Calculated properties

Compound  Case  Method  Remark  Zinc-67 quadrupolar coupling C_Q [MHz]
a-InGaZnO4 model prepared by cooling at 270 K/ps  Zn atom (bonded to 4 O; 3.28 Å from the defect) at an O vacancy (charge +2; the missing O was bonded to 1 In, 1 Ga and 1 Zn; nearest metals In at 2.6 Å, Zn at 2.7 Å, Zn at 2.8 Å, Ga at 2.9 Å and In at 3.1 Å)  LAK on r2SCAN geometries  such values missed their lab check; a learned potential made the glass; includes a lasting rearrangement of the glass  33.6